DFT results

Crystal, Space group, Case, Functional, Remark, Result
CsClF6, "R-3m, rhombohedral", -, TASK, -, strong optical absorption onset E_onset at 10 μm⁻¹ 3.990 eV; reflectance (589 nm) 6.890 %; 589 nm refractive index 1.712; absorption index k at 589 nm 0.000; 193 nm refractive index 1.068; absorption index k at 193 nm 0.357
VCrB2, "P-1, triclinic", -, SevenNet-0 (machine-learned potential), -, Hill shear modulus 100.5 GPa; Young's modulus (Voigt–Reuss–Hill average) 270.0 GPa; maximum zone-centre phonon frequency ω_max of the modelled cell 736.0 cm⁻¹; E − E(C2/m ordering) 1.884 meV per atom; νH 0.343; longitudinal wave velocity of the polycrystalline aggregate 8.442 km/s
K2TeI6, "I4/m, tetragonal", -, PET-MAD-S 1.6 (machine-learned potential), without LO-TO splitting, maximum zone-center phonon frequency (no LO-TO splitting) 163 cm⁻¹
SnSi4O9, "C2, monoclinic", pressure: 3 GPa, MGGAC, doubtful, conduction-band effective mass 1.34 m_e
C3H9Br2ISe, "C2/c, monoclinic", -, HSE06, -, calculated minimum vertical band gap 3.551 eV
Y2W, I4/mmm, at 2 GPa, r2SCAN, without LO-TO splitting, maximum zone-center phonon frequency (no LO-TO splitting) 183 cm⁻¹
TiAg3, "I4/mmm, tetragonal", -, LDA, -, volume per atom 16 Å^3/atom
C10H6O6, "C2/c, monoclinic", pressure: 3 GPa, HSE06+D3(BJ), without LO-TO splitting, maximum zone-center phonon frequency (no LO-TO splitting) 3352 cm⁻¹
PdNi5, "P-62m, hexagonal", at the lattice parameters of MnNi5, HLE17, -, density of electronic states g(E) within roughly 0.2 eV on either side of the Fermi level 1.523 states/eV per atom; spin polarization P close to the Fermi level -84.14 %; max. atomic spin moment ms 0.635 μ_B
CoNi, "Pnma, orthorhombic", -, PBEsol+DMFT, -, largest long-lived d-shell local moment in the paramagnetic state 1.075 μ_B; largest equal-time local magnetic moment of any d shell 1.692 μ_B; quasiparticle mass renormalisation 2.609
MgTaPd2, "Cmmm, orthorhombic", -, PET-MAD-S 1.6 (machine-learned potential), -, bulk modulus K 133 GPa
Ag2Mn2TiSe6, "P-31m, trigonal", -, HSE06, -, max. atomic spin moment ms 4.142 μ_B
Ir5CoAl4, "P4/mmm, tetragonal", +1% equibiaxial strain in (001), PBEsol, -, strain energy Es 2.540 meV per atom; mean in-plane stress σ∥ (positive = tensile) 3.297 GPa
Hf3Ga3Al2, "Pmmm, orthorhombic", -, HSE06, -, calculated energy band gap 0.0 eV
TaV2Si6, "C222, orthorhombic", -, r2SCAN, -, volume per atom 13 Å^3/atom
Co2Pt2NiAl, "C2/m, monoclinic", -, PBEsol, -, lattice parameter a 8.240 Å; b 3.690 Å; c-axis length 5.216 Å; D_calc 13.17 g cm⁻³; mean nearest-neighbour distance 2.550 Å; cell angle beta (conventional cell) 109.2 deg
Hf2SnSiO8, "P2/m, monoclinic", -, TPSS, -, direction-averaged hole mass mh (harmonic mean) 1.850 m_e
TiNbRu2Co2, "Imm2, orthorhombic", -, MACE-MPA-0 (machine-learned potential), -, formation energy from the elements -0.2 eV per atom
Be8CoIrAl2, "P-4m2, tetragonal", -, PBEsol0, "doubtful: the k-points may have missed a band edge, or a crossing of bands", calculated energy band gap 1.4 eV
Nb5W2, I4/mmm, -, PET-OMat-S (machine-learned potential), -, bulk modulus K 200 GPa
Ni2GeSi, P4/nmm, -3% biaxial strain in the (001) plane, r2SCAN, -, calculated energy band gap 0.0 eV
Fe5PtPd4, "Cmmm, orthorhombic", -, MACE-MPA-0 (machine-learned potential), -, bulk modulus K 175 GPa
Al6Pd5Ni, "Immm, orthorhombic", -, r2SCAN, -, calculated energy band gap 0.0 eV
C32H34N2O2S2, "P-1, triclinic", pressure: 4.5 GPa, HSE06+D3(BJ), -, lowest zone-center optical phonon frequency (negative if imaginary) 56.58 cm⁻¹
Ga4AlInN6, "R3, rhombohedral", -, HLE17, -, direction-averaged hole mass mh (harmonic mean) 0.549 m_e
C4H6Cl10Ge4, "P-1, triclinic", uniaxial [010] strain of -0.5%, MACE-MPA-0+D3(BJ) (machine-learned potential), -, volume per atom 21 Å^3/atom
CdGa4Sb4Se, "R3m, rhombohedral", -, GW (G₀W₀@r2SCAN), -, calculated energy band gap 1.0 eV
Sr4ZnCdPb4O2S12, P-4, -, r2SCAN+rVV10, -, volume per atom 26 Å^3/atom
Au3NbS3Se, "R3m, rhombohedral", -, PBEsol, -, c13 30.80 GPa; c33 59.62 GPa; c44 27.61 GPa; νH 0.281; longitudinal wave velocity of the polycrystalline aggregate 3.144 km/s; isotropic aggregate VS 1.736 km/s
Ge3Se4, "Pbam, orthorhombic", -, PBEsol, -, density of electronic states g(E) within roughly 0.4 eV on either side of the Fermi level 0.397 states/eV per atom
KTlO, "C2/m, monoclinic", uniaxial [100] strain of -0.8%, GLLB-SC, -, direction-averaged hole mass mh (harmonic mean) 1.870 m_e
TiSn3S6Se2, C2, -0.8% biaxial strain in the (100) plane, PBEsol, -, strain energy Es 0.617 meV per atom; mean in-plane stress σ∥ (positive = tensile) -0.471 GPa